Compound & Method & Remark & Standard deviation of the lowest single-hop N$_2$ migration barrier over void-adjacent sites in charge state 0 [eV] \\
\hline
molecular N$_2$ at an interstitial site in a-In-Ga-O (In:Ga atomic ratio 1:5) & HSE06 (relaxed in HSE06) & a learned potential made the glass; not checked against measurements; a lower hop is often missed; one hop doesn't show how mobile it is & 0.78 \\
N$_2$ interstitial in melt-quenched amorphous InGaZnO$_4$ (quench rate: 3 K/ps) & DD-PBE0 & a learned potential made the glass; not checked against measurements; a lower hop is often missed; one hop doesn't show how mobile it is & 0.69 \\